First-principles data

| formula | symmetry | system | method | remark | result |
|---|---|---|---|---|---|
| cubic Al3Sc | No. 221 | missing Al atom (v_Al) | RPBE + dilute-defect thermodynamics with r2SCAN vibrations | the same calculation in r2SCAN missed its lab check on diffusion in compounds | base-10 logarithm of the equilibrium number of defects per lattice site at 400 °C in the stoichiometric compound -7.9; log10 of the equilibrium defect site fraction (per lattice site) at 400 °C, 0.2 at.% Al excess -9.8; log10 of the equilibrium defect site fraction (per lattice site) at 400 °C, 0.2 at.% Sc excess -6.1 |
| tetragonal Al3Nb | No. 139 | Al on the Nb site (Al_Nb), D0_22 structure | r2SCAN + dilute-defect thermodynamics with r2SCAN vibrations | not checked against measurements | base-10 logarithm of the equilibrium number of defects per lattice site at 400 °C in the stoichiometric compound -19.8; log10 of the equilibrium defect site fraction (per lattice site) at 400 °C, 0.2 at.% Al excess -5.4; log10 of the equilibrium defect site fraction (per lattice site) at 400 °C, 0.2 at.% Nb excess -30.6 |
| Al3Lu | Pm-3m | Al on Lu's site | r2SCAN + dilute-defect thermodynamics with r2SCAN vibrations | not checked against measurements | base-10 logarithm of the equilibrium number of defects per lattice site at 400 °C in the stoichiometric compound -12.4; log10 of the equilibrium defect site fraction (per lattice site) at 400 °C, 0.2 at.% Al excess -2.9; log10 of the equilibrium defect site fraction (per lattice site) at 400 °C, 0.2 at.% Lu excess -24.4 |
| tetragonal Al3Ta | No. 139 | missing Al atom (v_Al), site with mult. 2, site symm. 4/mmm, Al3Ti-type (D0_22) structure | r2SCAN + dilute-defect thermodynamics with r2SCAN vibrations | this method missed its lab check on diffusion in compounds | base-10 logarithm of the equilibrium number of defects per lattice site at 400 °C in the stoichiometric compound -12.7; log10 of the equilibrium defect site fraction (per lattice site) at 400 °C, 0.2 at.% Al excess -15.2; log10 of the equilibrium defect site fraction (per lattice site) at 400 °C, 0.2 at.% Ta excess -10.8 |
| hexagonal Ti5Si3 | No. 193 | missing Si atom (v_Si) | PBEsol + dilute-defect thermodynamics with r2SCAN vibrations | the same calculation in r2SCAN missed its lab check on diffusion in compounds | base-10 logarithm of the equilibrium number of defects per lattice site at 400 °C in the stoichiometric compound -16.0; log10 of the equilibrium defect site fraction (per lattice site) at 400 °C, 0.2 at.% Si excess -24.0; log10 of the equilibrium defect site fraction (per lattice site) at 400 °C, 0.2 at.% Ti excess -11.0 |
| Zr4Al3 | P6/mmm | Al on Zr's site, site of multiplicity 2 and symmetry -6m2 | PBEsol + dilute-defect thermodynamics with r2SCAN vibrations | not checked against measurements | base-10 logarithm of the equilibrium number of defects per lattice site at 400 °C in the stoichiometric compound -9.7; log10 of the equilibrium defect site fraction (per lattice site) at 400 °C, 0.2 at.% Al excess -2.8; log10 of the equilibrium defect site fraction (per lattice site) at 400 °C, 0.2 at.% Zr excess -16.6 |
| rhombohedral CaSi2 | No. 166 | Si on the Ca site (Si_Ca) | r2SCAN + dilute-defect thermodynamics with r2SCAN vibrations | not checked against measurements | base-10 logarithm of the equilibrium number of defects per lattice site at 400 °C in the stoichiometric compound -12.5; log10 of the equilibrium defect site fraction (per lattice site) at 400 °C, 0.2 at.% Ca excess -25.7; log10 of the equilibrium defect site fraction (per lattice site) at 400 °C, 0.2 at.% Si excess -5.8 |
| hexagonal TaSi2 | No. 180 | Ta self-interstitial (Ta_i), (Ta-Si)_Si dumbbell interstitial, roughly ∥ ⟨1-22⟩ | RPBE + dilute-defect thermodynamics with r2SCAN vibrations | not checked against measurements | base-10 logarithm of the equilibrium number of defects per lattice site at 400 °C in the stoichiometric compound -46.3; log10 of the equilibrium defect site fraction (per lattice site) at 400 °C, 0.2 at.% Si excess -56.9; log10 of the equilibrium defect site fraction (per lattice site) at 400 °C, 0.2 at.% Ta excess -33.8 |